Simulation summary

| formula | space group | case | theory | remark | result |
|---|---|---|---|---|---|
| hydrogen-passivated Si(100)-2×1 surface with a single H on every dimer atom | - | Cl atom (bonded to Si of the surface) of adsorbed atomic Cl, 0.85 nm⁻² coverage | r2SCAN on r2SCAN+rVV10 geometries | a bond of the surface opens | Bader charge of Cl (ground state) -0.77 e; Bader charge of Cl (with the core hole, counting its charge) -0.03 e; adsorbate's gain of Bader electrons with the core hole (which overstates the charge transfer) 0.27 |
| hydroxylated α-Al2O3(0001), with 5.1 terminal OH and 5.1 bridging OH per nm² | - | Cl atom (bonded to Hf; one of 2 alike) of intact adsorbed HfCl4, coverage 0.73 per nm² | r2SCAN on r2SCAN+rVV10 geometries | a bond of the surface opens | Bader charge of Cl (ground state) -0.61 e; Bader charge of Cl (with the core hole, counting its charge) 0.09 e; adsorbate's gain of Bader electrons with the core hole (which overstates the charge transfer) 0.14 |
| RuTi | Pm-3m | Cl trapped at a vacancy of Ru, Cl next to 4 Ti and 1 Ru | r2SCAN meta-GGA | - | Bader charge of Cl -0.91 e; Bader volume of Cl 15.8 Å³ |
| hydroxylated m-HfO2(001) slab with 7.6 bridge-bonded OH per nm² of surface | - | Cl atom (bonded to Hf of the surface; accepting an H bond from O) of reacted HCl (split into Cl (on Hf) and H (on O)), 0.95 nm⁻² coverage | r2SCAN on r2SCAN+rVV10 geometries | other products may be lower | Bader charge of Cl (ground state) -0.72 e; Bader charge of Cl (with the core hole, counting its charge) 0.04 e; adsorbate's gain of Bader electrons with the core hole (which overstates the charge transfer) 0.23 |
| clean W(110) surface | - | Cl atom (bonded to Si) of intact adsorbed Si(nPr)Cl3, 0.88 nm⁻² coverage | r2SCAN on r2SCAN+rVV10 geometries | at best metastable, as a reacted form is lower; a charge-transfer final state, so the main line may lie higher | Bader charge of Cl (with the core hole, counting its charge) -0.09 e; adsorbate's gain of Bader electrons with the core hole (which overstates the charge transfer) 0.64 |
| bare cubic TaN(100), distorted | - | Cl atom (bonded to Ta of the surface; one of 3 alike) of reacted SnCl4 (split into Cl2Sn (on Ta) and 2 × Cl (on Ta)), coverage 0.65 per nm² | r2SCAN on r2SCAN+rVV10 geometries | the thin slab distorts; the surface is metastable, as it has a lower form; other products may be lower | Bader charge of Cl (ground state) -0.66 e; Bader charge of Cl (with the core hole, counting its charge) -0.01 e; adsorbate's gain of Bader electrons with the core hole (which overstates the charge transfer) 0.52; range of the initial-state Cl 2p3/2 shifts over the like atoms (highest less lowest) 0.31 eV |
| bare GaAs(110) | - | Cl atom (bonded to As of the surface) of reacted Cl2 (split into Cl (on As) and Cl (on Ga)), coverage 0.74 per nm² | r2SCAN on r2SCAN+rVV10 geometries | other products may be lower | Bader charge of Cl (ground state) -0.47 e; Bader charge of Cl (with the core hole, counting its charge) 0.09 e; adsorbate's gain of Bader electrons with the core hole (which overstates the charge transfer) 0.40 |
| hydroxyl-terminated wurtzite ZnO(0001) with bridging OH at a surface density of 5.6 nm⁻² | - | Cl atom (in Cl4Ta; bonded to Ta; Cl-Ta 2.42 Å) of reacted TaCl5 (split into Cl4Ta (on O and Zn) and Cl (on Zn)), 0.92 nm⁻² coverage | r2SCAN on r2SCAN+rVV10 geometries | the slab has an unscreened polarization field; other products may be lower | Bader charge of Cl (ground state) -0.64 e; Bader charge of Cl (with the core hole, counting its charge) 0.07 e; adsorbate's gain of Bader electrons with the core hole (which overstates the charge transfer) 0.27 |
| Ir(111) surface with a 1/4 ML (2×2) oxygen overlayer in fcc hollow sites | - | Cl atom (in Cl3OW; bonded to W, and to Ir of the surface; one of 3 alike) of reacted WOCl4 (split into Cl3OW (on Ir and O) and Cl (on Ir)), 0.98 nm⁻² coverage | r2SCAN on r2SCAN+rVV10 geometries | other products may be lower | Bader charge of Cl (ground state) -0.44 e; Bader charge of Cl (with the core hole, counting its charge) 0.02 e; adsorbate's gain of Bader electrons with the core hole (which overstates the charge transfer) 0.68; range of the initial-state Cl 2p3/2 shifts over the like atoms (highest less lowest) 0.12 eV |